First-principles data

With HISS, we obtain for a (110)-oriented surface of AgMg3Sr4 [P4/mmm, tetragonal] (5.7 Å thick) a calculated E_gap of 0.00 eV.